* β-Si3N4(10-10) with 4.5 NH2 and 4.5 NH per nm², surface Si atom (bonded to 4 N; 2.9 Å below the surface's top heavy atom; one of 6 alike): PBEsol ΔSCF on r2SCAN+rVV10 geometries (remark: its lab check passed, but had no case like this) core-level Si 2p3/2 binding energy (from the vacuum level, calibrated to one measured line) 105.45 eV
* Cl–Si(100)(2×1) with one Si–Cl bond per dimer atom, surface Si atom (bonded to 2 Si, and to 2 O of the adsorbate; 1.1 Å below the adsorbate-free surface's top heavy atom) beside intact adsorbed RuO4, at a coverage of 0.85/nm²: r2SCAN ΔSCF on r2SCAN+rVV10 geometries (remark: its lab check passed, but had no case like this; at best metastable, as a reacted form is lower; a bond of the surface opens) core-level Si 2p3/2 binding energy (from the vacuum level of the adsorbate-free surface, calibrated to one measured line) 106.31 eV, core-level Si 2p3/2 binding-energy shift (relative to the substrate's own line) 1.39 eV, initial-state part of the Si 2p3/2 shift (relative to the substrate's own line) 0.85 eV, final-state (screening) part of the Si 2p3/2 shift (relative to the substrate's own line) 0.54 eV
* bare NiAl(110), Si atom (bonded to H and Cl, and to 2 Ni of the surface) of intact adsorbed SiH3Cl, coverage 1.08 per nm²: PBEsol ΔSCF on r2SCAN+rVV10 geometries (remark: its lab check passed, but had no case like this; partly dissociated, with a bond stretched by over 18%; at best metastable, as a reacted form is lower) core-level Si 2p3/2 binding energy (from the Fermi level, calibrated to one measured line) 100.77 eV
* bare NiSi(010), in the setting Pnma, whose b is the shortest axis, surface Si atom (bonded to 4 Ni and Si, and to F of the adsorbate; 0.1 Å above the adsorbate-free surface's top heavy atom) beside reacted SiF4 (split into F3Si (on Si) and F (on Si)), coverage 0.89 per nm²: r2SCAN ΔSCF on r2SCAN+rVV10 geometries (remark: its lab check passed, but had no case like this; the thin slab distorts; the surface is metastable, as it has a lower form; other products may be lower) core-level Si 2p3/2 binding energy (from the Fermi level, calibrated to one measured line) 100.07 eV, core-level Si 2p3/2 binding-energy shift (relative to the substrate's own line) 0.51 eV, initial-state part of the Si 2p3/2 shift (relative to the substrate's own line) 0.22 eV, final-state (screening) part of the Si 2p3/2 shift (relative to the substrate's own line) 0.29 eV
* bare α-Al2O3(0001), Si atom (bonded to H and 3 N) of intact adsorbed SiH(NMe2)3, coverage 0.73 per nm²: HSE06 ΔSCF on r2SCAN+rVV10 geometries (remark: its lab check passed, but had no case like this) core-level Si 2p3/2 binding energy (from the vacuum level of the adsorbate-free surface, calibrated to one measured line) 108.07 eV
* dried amorphous SiO2, with strained, exposed Si and 1.4 free OH per nm², surface Si atom (bonded to 3 O, and to Cl of the adsorbate; 1.5 Å below the adsorbate-free surface's top heavy atom) beside reacted ZrCl4 (split into Cl3Zr (on O) and Cl (on Si)), coverage 0.69 per nm²: r2SCAN ΔSCF on r2SCAN+rVV10 geometries (remark: its lab check passed, but had no case like this; one small patch, and a learned potential made the glass; the surface is metastable, as it has a lower form; other products may be lower) core-level Si 2p3/2 binding energy (from the vacuum level of the adsorbate-free surface, calibrated to one measured line) 109.17 eV, core-level Si 2p3/2 binding-energy shift (relative to the substrate's own line) 0.36 eV, initial-state part of the Si 2p3/2 shift (relative to the substrate's own line) 0.48 eV, final-state (screening) part of the Si 2p3/2 shift (relative to the substrate's own line) -0.12 eV
* bare monoclinic HfO2(001), Si atom (in SiH3; bonded to 3 H, and to O of the surface) of reacted SiH4 (split into SiH3 (on Hf and O) and H (on Hf)), coverage 0.95 per nm²: r2SCAN ΔSCF on r2SCAN+rVV10 geometries (remark: its lab check passed, but had no case like this; the surface is metastable, as it has a lower form; other products may be lower) core-level Si 2p3/2 binding energy (from the vacuum level of the adsorbate-free surface, calibrated to one measured line) 107.55 eV
* clean Si-Co-Si trilayer-terminated CoSi$_{2}$(111), surface Si atom (bonded to 3 Co, and to C of the adsorbate; 0.2 Å above the adsorbate-free surface's top heavy atom) beside intact adsorbed CF, at a coverage of 0.91/nm²: r2SCAN ΔSCF on r2SCAN+rVV10 geometries (remark: its lab check passed, but had no case like this; at best metastable, as a reacted form is lower; a bond of the surface opens) core-level Si 2p3/2 binding energy (from the Fermi level, calibrated to one measured line) 99.09 eV, core-level Si 2p3/2 binding-energy shift (relative to the substrate's own line) -0.30 eV, initial-state part of the Si 2p3/2 shift (relative to the substrate's own line) -0.07 eV, final-state (screening) part of the Si 2p3/2 shift (relative to the substrate's own line) -0.23 eV